First-principles data

| Formula | Space group | Method | Remark | Mixing energy relative to Sc2S3 and Sc2Se3 in the Fddd structure [meV per atom] |
|---|---|---|---|---|
| S2 Sc2 Se1 | Fdd2, #43 | vdW-DF3-opt2 | doubtful: it includes the strain energy of another functional's geometry | 6.831 |